DFT results

rev-vdW-DF2 gives the Langmuir–Hinshelwood reaction between NH3* and O* giving NH2* and OH* on Mo/N-terminated beta-Mo2N(001) a N-H distance in the transition state (breaking bond) of 1.38 Å, a H-O distance in the transition state (forming bond) of 1.16 Å, a magnitude of the transition state's imaginary frequency (rigid slab) of 836 cm-1, a net Bader charge on the adsorbate in the transition state of -1.03 e and a zero-point correction to the forward barrier of -0.12 eV.
rev-vdW-DF2 predicts that the surface reaction Ta(NH2)F2(ads) → Ta(HF)(NH)F(ads) on N-terminated ε-TaN(10-11) has a N-H distance in the transition state (breaking bond) of 1.48 Å, a F-H distance in the transition state (forming bond) of 1.07 Å, a magnitude of the transition state's imaginary frequency (rigid slab) of 405 cm-1, a net Bader charge on the adsorbate in the transition state of 0.22 e and a zero-point correction to the forward barrier of -0.15 eV.
rev-vdW-DF2 gives the reaction NH2NH* → NH2N* + H* on Mo(110) a N-H distance in the transition state (breaking bond) of 1.39 Å, a magnitude of the transition state's imaginary frequency (rigid slab) of 1281 cm-1, a net Bader charge on the adsorbate in the transition state of -0.73 e and a zero-point correction to the forward barrier of -0.20 eV.
rev-vdW-DF2 predicts that the reaction Ti(NH2)Br* → Ti(HBr)(NH)* on N/Ti-terminated TiN(100) has a N-H distance in the transition state (breaking bond) of 2.79 Å, a Br-H distance in the transition state (forming bond) of 1.46 Å, a magnitude of the transition state's imaginary frequency (rigid slab) of 331 cm-1, a net Bader charge on the adsorbate in the transition state of 0.15 e and a zero-point correction to the forward barrier of -0.21 eV.
rev-vdW-DF2 gives the reaction NH3* + O* → NH2* + OH* on Ru(10-11) a N-H distance in the transition state (breaking bond) of 1.50 Å, a H-O distance in the transition state (forming bond) of 1.08 Å, a magnitude of the transition state's imaginary frequency (rigid slab) of 244 cm-1, a net Bader charge on the adsorbate in the transition state of -0.80 e and a zero-point correction to the forward barrier of -0.11 eV.